With RPBE, we obtain for a CuAsTe(100) slab (space group Pnma, orthorhombic) (remark: on (100), next to As, Cu and Te) a final-state energy E_FS for O2 dissociation (adjacent fragments, RPBE) of -0.81 eV.